DFT results

DFT (r2SCAN) run on monoclinic SrIn₄ in C2/m finished: reflectance trough wavelength = 550 nm, reflectance at the dip = 62 %